First-principles data

## interstitial carbon just below the silicon-terminated (10-12) surface of NbSi2, 1.0 C nm⁻², minimum-energy subsurface site no deeper than 2.15 Å
rev-vdW-DF2 results
remark: this method missed its lab check on pure metals; a host atom moved far off its site
reaction energy for CH4(g) → C(absorbed) + 2 H2(g) (negative if exothermic): 2.37 eV
energy relative to adsorbed C: 0.61 eV

## melt-quenched amorphous InGaZnO4 (quench rate 270 K/ps), O atom (bonded to 3 In and 1 Zn at 2.07 to 2.24 Å), quenched sample no. 6, free of defects
r2SCAN meta-GGA results
remark: such values missed their lab check; a learned potential made the glass
electric quadrupole coupling constant C_Q of the O-17 nucleus: -3.19 MHz
asymmetry parameter η of the electric field gradient tensor: 0.41

## gaseous FeBr2(CO), name: dibromo(carbonyl)iron
ωB97X-D3(BJ) results
stockholder (Hirshfeld) charge on Fe: 0.34 e
Hirshfeld partial charge on each bromine atom: -0.25 e
Hirshfeld (stockholder) charge of bound CO: 0.17 e
Fe Hirshfeld spin population: 3.61
Hirshfeld spin population per Br atom: 0.17
Hirshfeld spin population on the carbonyl ligand: 0.04

## amorphous In-Ga mixed oxide with a molar In-to-Ga ratio of 1:2, O atom (neighbours Ga at 1.89 Å (which has 5 O), Ga at 1.93 Å (5 O), In at 2.05 Å (4 O); 3.0 Å from the defect) at an O vacancy holding two H (charge 0; as two H on metals; the missing O was bonded to 1 In and 2 Ga; nearest metals Ga at 1.9 Å, In at 2.4 Å, In at 3.1 Å, Ga at 3.3 Å and Ga at 3.4 Å)
r2SCAN meta-GGA results
remark: not checked against measurements; a learned potential made the glass; includes a lasting rearrangement of the glass; with the core hole its sign may differ
initial-state oxygen 1s core-electron binding energy minus its mean value in the film without defects: -0.71 eV
O 1s binding energy shift without final-state effects, relative to the same atom in the absence of the defect: -0.73 eV